[r2SCAN+rVV10] AuAlTe2 [I-42d], (110) surface: E_vac − E_VBM = 5.3 eV
[r2SCAN+U+rVV10] MoO3 [No. 176], (10-10) facet: E_vac − E_VBM = 8.4 eV [measured: MoO3 (Pnma): ionisation energy = 9.5 eV]
[r2SCAN+rVV10] KPrSe2 [No. 166], (10-14) facet (remark: 4f levels left out): E_vac − E_VBM = 4.9 eV
[r2SCAN] MgZn2Be2Te5 [C2], (20-1) surface: E_vac − E_VBM = 5.6 eV
[r2SCAN+rVV10] Ra3SiO [Pnma], (100) surface: E_vac − E_VBM = 1.9 eV
[r2SCAN+rVV10] AcClS [No. 62], (100) facet: E_vac − E_VBM = 6.0 eV
[r2SCAN+rVV10] KO8Ta3 [No. 63], (010) facet: E_vac − E_VBM = 6.1 eV
[r2SCAN] HfLi4NiO6 [No. 5], (10-1) facet, without spin polarization: E_vac − E_VBM = 5.4 eV
[r2SCAN] AlO3Y [No. 62], (121) facet: E_vac − E_VBM = 6.7 eV
[r2SCAN] Be19MgS20 [No. 9], (010) facet: E_vac − E_VBM = 4.9 eV
[r2SCAN] MgTlAs [P21/m], (001) surface: E_vac − E_VBM = 3.6 eV
[r2SCAN] spinel Ga2O4Zn, (100) facet: E_vac − E_VBM = 6.3 eV
[r2SCAN] BaCo2La2O8Th [No. 123], (102) facet: E_vac − E_VBM = 3.8 eV
[r2SCAN] O17Ru5Sr3 [No. 2], (001) facet: E_vac − E_VBM = 4.8 eV
[r2SCAN] F2OSr2 [No. 164], (0001) facet: E_vac − E_VBM = 6.0 eV
[r2SCAN+rVV10] AgHgI2 [No. 2], (010) facet: E_vac − E_VBM = 6.1 eV
[r2SCAN] Al3AsS3 [Cmc21], (010) surface: E_vac − E_VBM = 6.6 eV
[r2SCAN] PaHf2O2N3 [Cmcm], (010) surface: E_vac − E_VBM = 5.7 eV
[r2SCAN] In2Mo3O12 [No. 15], (010) facet: E_vac − E_VBM = 8.5 eV
[r2SCAN] Cs2CrO4 [Cmc21], (130) surface, no spin: E_vac − E_VBM = 6.0 eV
[r2SCAN+rVV10] Al3In3S8Si [No. 16], (110) facet: E_vac − E_VBM = 5.0 eV
[r2SCAN] NSi3Th [No. 164], (0001) facet: E_vac − E_VBM = 3.9 eV
[r2SCAN] Cs4F8KO4VW [No. 25], (110) facet: E_vac − E_VBM = 5.3 eV
[r2SCAN] ordered In0.5Ga1.5GeS [No. 7], (010) facet: E_vac − E_VBM = 5.2 eV